an interstitial O2 molecule in amorphous InGaZnO4 (cooled at 3 K/ps), charge -1, as a superoxide ion, with O bonded to Zn at 2.18 Å, Ga at 2.33 Å, and O bonded to In at 2.31 Å, In at 2.38 Å
functional: DFT (r2SCAN)
remark: a learned potential made the glass
bond length d(O-O): 1.324 Å
highest harmonic vibrational frequency of the defect atoms (host fixed): 1135 cm^-1
Bader charge averaged over those O atoms: -0.42 e